Al at the Σ9 (221)[1-10] symmetric tilt grain boundary in fcc Rh (substituting for Rh, 4.62 solute atoms per nm²) was studied in r²SCAN + Landauer transport (remark: this method missed its lab check on pure metals' clean boundaries; may not be converged), where its excess specific resistance relative to the clean boundary equals 0.272 fΩ m², its resistance–area product (RA) equals 0.677 fΩ m², its mean electron reflectivity equals 60.4 % and its G/A (Landauer) equals 0.8929 ×10¹⁵ S/m².